First-principles data

r2SCAN-D4//ωB97X-D3(BJ) gives the reactant complex of the gas-phase ligand exchange Ni(CH2CHCH2)Cp + Zn(C2H5)2 → Ni(C2H5)Cp + Zn(CH2CHCH2)(C2H5) (singlet) (remark: not checked against measurements) a ΔH_298 with respect to the isolated reactants of -25.1 kJ/mol.

HSE06 ΔSCF on r2SCAN+rVV10 geometries gives a C atom (in a molecule with no bond to the surface; bonded to H, O and 2 C) of intact adsorbed iPrOH on am-SiO2 with a surface OH concentration of 4.1 per nm² (0.69 nm⁻² coverage) (remark: not checked against measurements; one small patch, and a learned potential made the glass; the surface is metastable, as it has a lower form) a core-level C 1s binding-energy shift (relative to C bonded to H, O and 2 C in gaseous iPrOH) of -0.19 eV.

r2SCAN+rVV10 gives an M-phase (P21/c) HfO2 (001) film with 2 layers of metal ions and vacuum on both sides (nothing adsorbed on either face) (remark: not checked against measurements; it may have no barrier to the lower form; only metastable) a cation layer 1 effective coordination number (layers numbered from the higher-vacuum-level side) of 5.0 and a cation layer 2 effective coordination number (layers numbered from the higher-vacuum-level side) of 4.8.

harmonic transition-state theory on rev-vdW-DF2 gives CFCOH(a) → CFCO(a) + H(a) on the Rh(211) facet (remark: this method missed its lab check on barriers) a log10 k_fwd (s⁻¹) at 200 °C of 6.2, a log10 k_fwd (s⁻¹) at 300 °C of 7.4, a log10 k_fwd (s⁻¹) at 400 °C of 8.3, a log10(k_rev/s⁻¹) at 300 °C, per site at unit coverages of 3.5 and a log10 of the fraction of gas-phase collisions with the surface that lead to reaction at 300 °C of 0.0.

PBEsol on r2SCAN+rVV10 geometries predicts that a free-standing (101) slab of tetragonal (P42/nmc) Hf0.5Zr0.5O2 with 6 cation layers (indexed on a 3.6 × 3.6 × 5.2 Å cell, Hf and Zr in alternate planes, bare, doped with 1 Si for Hf per 45 Å² cell, dopants in the outermost cation layer) (remark: not checked against measurements; the doped film is only metastable) has a Si dopant formation energy with α-cristobalite as the source and m-HfO2 as the sink of 0.648 eV per Si and a ΔE_vac(doped) − ΔE_vac(undoped) with ΔE_vac taken as dopant-side face minus far face of 0.77 eV.

RPBE//rev-vdW-DF2 predicts that the reaction Al(CH3)(Cp)* → Al(Cp)* + CH3* on Al-terminated γ-TiAl(110) has an energy barrier for the surface reaction from the adsorbed initial state of 0.04 eV.

r²SCAN gives a Zn atom (neighbours O at 1.97, 1.98, 2.03 and 2.11 Å; nearest metal Zn at 2.90 Å; 3.22 Å from the defect) at interstitial H (charge 0; as H on metal; nearest metals Zn at 1.8 Å, Zn at 1.8 Å, In at 3.0 Å, In at 3.1 Å and Zn at 3.2 Å) in amorphous indium zinc oxide with an atomic In:Zn ratio of 1:2 (remark: a learned potential made the glass; the structure isn't a minimum in HSE06; this form is never the stable one in HSE06) a s contribution to the local spin moment in the PAW sphere of -0.002 electrons, a p-projected spin density integrated over the atomic PAW sphere of -0.001 electrons and a l = 2 spin population in the atom's PAW augmentation sphere of 0.004 electrons.

HSE06 on r2SCAN geometries gives an O atom (of a hydroxyl; neighbours Zn at 2.02 Å (which has 3 O), Zn at 2.14 Å (5 O), In at 2.37 Å (6 O); H at 0.966 Å; 0.97 Å from the defect) at interstitial H (charge -1; as a hydroxyl; nearest metals Zn at 2.5 Å, Ga at 2.7 Å, Zn at 2.7 Å, In at 2.8 Å and Zn at 2.8 Å) in InGaZnO4 in the amorphous state (remark: such values missed their lab check; a learned potential made the glass; metals trap two of the electrons, and in HSE06 such forms are almost never as stable as charge +1; includes a lasting rearrangement of the glass) a ¹⁷O quadrupolar coupling constant C_Q of -6.92 MHz and a quadrupolar asymmetry parameter ηQ of 0.26.

LC-ωPBE-D3(BJ)/SMD//B3LYP-D4 predicts that the aqueous reaction of HF with SiF3–NHSiH3 (a molecular model of silicon nitride) to cleave the Si–N linkage (3 additional explicit water molecules, 1 M etchant, associative mechanism) (remark: this method missed its lab check; ωB97M-V's Si-N barriers are far below those from measured etch rates) has a ΔG‡(25 °C, largest rise from reactants or any earlier minimum) of 47.4 kJ/mol and a per-bond log10 TST rate (rate in s⁻¹) for 1 M etchant at T = 25 °C of 4.5.

rev-vdW-DF2//r2SCAN+rVV10 predicts that the etch step (*Si)2(*SiH)Si(OCH3) + H2O(g) → (*Si)2Si(OCH3)(OH) + *SiH2 (H2O breaking the Si-Si dimer bond) on H-terminated Si(100)-(2×1) (one H per dimer atom) (in-plane cell area of 1.18 nm²) (remark: not checked against measurements) has an E_ads = E(surface + reactant) − E(surface) − E(reactant) of -0.33 eV and a reaction energy from separated reactants to product of -0.92 eV.

HSE gives polar orthorhombic HfO2 with both Si substitution (6.25% of cation sites) and uncompensated O-site vacancies (1.56% of O sites) (0 GPa, Hf30Si2O63 quasirandom supercell, single configuration, single domain, 1-axis on the long axis, 3-axis on the polarization vector as defined from cubic fluorite) (remark: not checked against measurements) a d33 of -3.6 pm/V, a d31 of -7.8 pm/V, a d32 of 0.2 pm/V, a d15 of -12.8 pm/V, a d24 of 6.6 pm/V and a d33,f piezo coefficient of a clamped thin film (c-axis direction) of -4.99 pm/V.

scalar-relativistic ωB97M-V gives a pair of neutral B and Ti atoms in vacuum (lowest electronic state found, head-on collision, vs. center-of-mass energy) (remark: not checked against measurements) a classical turning point at 1 eV of 1.397 Å, a classical turning point at 3 eV of 1.289 Å, a classical turning point at 10 eV of 1.106 Å, a classical turning point at 30 eV of 0.913 Å, a classical turning point at 100 eV of 0.699 Å and a classical turning point at 300 eV of 0.4959 Å.

DD-r2SCAN predicts that a palladium dopant on a silicon site in 4H-SiC (Si_h site, net magnetic moment 0 μB when the charge is +2 and 1 μB when it is +1) (remark: such values missed their lab check) has a FWHM at 0 K of the luminescence from electron capture by a centre of charge +2 of 0.35 eV.

r²SCAN predicts that an O vacancy holding one H (charge 0; as H on metal; the missing O was bonded to 1 In, 1 Ga and 1 Zn; nearest metals Zn at 1.9 Å, In at 2.2 Å, Ga at 2.9 Å, Zn at 3.3 Å and Zn at 3.7 Å) in amorphous InGaZnO_x (In/Ga/Zn molar ratio 1/3/2) (remark: not checked against measurements; a learned potential made the glass; this form is never the stable one in HSE06) has an overall ESR hyperfine broadening from In, Ga and H nuclei (standard deviation σ) of 277.5 mT, a standard deviation of the full EPR spectrum due to In, Ga and H hyperfine splittings excluding the largest-contributing nucleus of 21.5 mT and a participation ratio (PR) of the spin density as a fraction of a roughly 170-atom cell of 0.054.

RPA@PBEsol//r2SCAN+rVV10 predicts that HF adsorbed on bare bixbyite In2O3(111) (coverage 0.56 per nm², intact) (remark: not checked against measurements; at best metastable, as a reacted form is lower in r2SCAN+rVV10) has an adsorption energy, negative when adsorption is favourable of -0.20 eV.

rev-vdW-DF2 gives Ga in place of one Ni atom 0.7 Å below the Ni-terminated δ-Ni2Si(100) surface (axes b < a < c, Ga relaxes off the site) a height of Ga relative to the top atomic plane of the clean surface of 0.47 Å, a Ga displacement from the ideal lattice site of 1.15 Å, a shortest Ga–Ni distance of 2.47 Å, a shortest Ga–Si distance of 2.48 Å, a Ga Bader charge of 0.25 e and a largest atomic displacement in the host lattice of 0.22 Å.

HSE gives polar orthorhombic (Pca21) HfO2 with Lu on 12.5% of the cation sites and Ta on 12.5% of the cation sites (stress-free, one quasi-random Hf24Lu4Ta4O64 cell) (remark: not checked against measurements) a calculated band-gap energy (counting any defect levels) of 5.3 eV.

r²SCAN predicts that an In atom (bonded to 6 O; 3.64 Å from the defect) at an O vacancy (charge +2; the missing O was bonded to 2 In and 2 Ga; nearest metals Ga at 2.2 Å, In at 2.6 Å, In at 2.7 Å, Ga at 2.7 Å and Ga at 3.4 Å) in amorphous In-Ga oxide (In:Ga = 2:1) (remark: such values missed their lab check, which had only other elements; a learned potential made the glass) has a ¹¹⁵In NMR quadrupolar coupling parameter C_Q of -210 MHz and a quadrupolar asymmetry parameter ηQ of 0.58.

CCSD(T)//ωB97X-D3(BJ) gives the gas-phase ion-pair formation e⁻ + CMe4 → tBu⁺ + CH3⁻ + e⁻ (parent molecule: neopentane) (remark: not checked against measurements) a 0 K thermochemical limit for the reaction of 10.46 eV.

r2SCAN-D4//ωB97X-D3(BJ) predicts that the gas-phase dissociation LaMe2 → LaMe + CH3 (remark: not checked against measurements) has a BDE at 0 K of 2.41 eV.

HSE gives a chlorine interstitial defect in m-ZrO2 a d_min(Cl–O), q = +3 of 1.81 Å, a d_min(Cl–O), q = +1 of 1.85 Å and a d_min(Cl–O), q = -1 of 2.46 Å.

rev-vdW-DF2 with HSE06 band edges gives an argon interstitial defect in rutile (TiO2) (atoms exchanged with reservoirs of the pure elements) (remark: a lower state may be missing; not checked against measurements) a formation energy ΔEf with the Fermi level at the center of the bandgap of 6.23 eV and a most stable charge state with the Fermi level at midgap of 0.00 e.

PBE0-D3(BJ)//ωB97X-D3(BJ) predicts that the gas-phase ion-pair formation e⁻ + Ru(C4H6)(CO)3 → Ru(C4H6)(CO)2⁻ + CO⁺ + e⁻ (ligand: butadiene) (remark: not checked against measurements) has a 0 K thermochemical limit for the reaction of 14.49 eV.

HSE predicts that polar o-HfO2 with 12.5% of the cations replaced by Pr and 3.12% of the O sites left vacant as compensation (0 GPa, Hf28Pr4O62 quasirandom supercell, single configuration, single domain, 1-axis on the long axis, 3-axis on the polarization vector as defined from cubic fluorite) (remark: not checked against measurements; the polar phase is strongly distorted) has a C11 of 278 GPa, a C22 of 393 GPa, a C33 of 378 GPa, a C23 of 128 GPa, a C13 of 74 GPa and a C12 of 112 GPa.